DFT results

At the r2SCAN meta-GGA level, ZrLi2KCsTe4 [P2, no. 3] shows an average of the 3 shortest interatomic distances from the Te site of 2.804 Å.
At the r2SCAN+D3(BJ) level, PtSn2NbTe8 [P2/m, no. 10] shows an average of the 3 shortest interatomic distances from the Te site of 2.861 Å.
At the r2SCAN meta-GGA level, Sc2Te2O6ClF [Pm, no. 6] shows an average of the 3 shortest interatomic distances from the Te site of 1.868 Å.
According to r2SCAN meta-GGA, LaAcCs2TeS3 [Pm, no. 6] has an average of the 3 shortest interatomic distances from the Te site of 3.267 Å.